DFT results

amorphous Al2O3 with 7.2 OH per nm², trimethylaluminium adsorbed on a full inhibitor layer of acetic acid (bound by AcOH + OH* → C2H3O2* + H2O; 5.4 per nm²), 1.11 nm² cell, gas at 10 Pa
functional: transition-state theory on rev-vdW-DF2//r2SCAN+rVV10
remark: not checked against measurements; one patch of a glass that a learned potential made; the reference layer relaxed to a lower form; the slab has a lower form; with estimated vibrations
log10 of the equilibrium fractional coverage by the intact molecule, ignoring reactions (250 °C): -4.0

the aqueous cleavage of the Si-N bond of Si(NHSiH3)2(OH)-NHSiH3 (a cluster model of silicon nitride) by water, 3 further explicit waters, in pure water, direct path with no adduct
functional: ωB97M-V/C-PCM//B3LYP-D4
remark: this method missed its lab check; the change with temperature is unreliable; ωB97M-V's Si-N barriers are far below those from measured etch rates
log10 of the Eyring rate per bond in s⁻¹ (80 °C, in pure water): -4.3
log10 of the Eyring rate per bond in s⁻¹ (160 °C, in pure water): -2.7

non-crystalline In-Ga oxide of metal composition In:Ga = 1:5, In atom (neighbours O at 2.04, 2.06, 2.10, 2.18 and 2.30 Å; nearest metal Ga at 3.25 Å; 5.19 Å from the defect) at an O vacancy (charge +1; the missing O was bonded to 1 In and 2 Ga; nearest metals Ga at 1.5 Å, Ga at 2.0 Å, In at 2.5 Å, Ga at 3.3 Å and Ga at 3.6 Å)
functional: HSE06 on r2SCAN geometries
remark: not checked against measurements; a learned potential made the glass; this method's Ga and In couplings were 30 to 70% too small in two measured radicals; the isotropic part lacks core polarization; this form is never the stable one in HSE06
isotropic ¹¹⁵In hyperfine coupling: 134 MHz
principal ¹¹⁵In hyperfine value (smallest in size): 131 MHz
principal ¹¹⁵In hyperfine value (middle in size): 131 MHz
principal ¹¹⁵In hyperfine value (largest in size): 140 MHz

reaction Al(CH3)(Cp)* → Al(Cp)* + CH3* on Al-terminated RuAl(100)
functional: optB88-vdW//rev-vdW-DF2
remark: this method puts whole depositions too far uphill
reaction energy (each species adsorbed separately): 0.41 eV